DFT results

orthorhombic WMo$_2$MnB$_4$ (Amm2) by DFT (r2SCAN) → magnetisation μ$_{0M}$ 0.35 T, spin polarization at the Fermi level -5 %
CeGdOs2P2O2 (P4mm) by DFT (r2SCAN) → magnetisation μ$_{0M}$ 0.57 T, spin polarization at the Fermi level -66 %